Calculated properties

m-zirconia, Y_Zr-F_i pair
functional: HSE
remark: Y_Zr–F_i(0) can rearrange into a lower defect; the host may rearrange around Y_Zr–F_i(0); Y_Zr–F_i can rearrange into a lower defect; F_i(+1) can rearrange into a lower defect; F_i can rearrange into a lower defect
binding energy (positive if they attract) (Y_Zr(-1) + F_i(+1) → Y_Zr–F_i(0)): 2.08 eV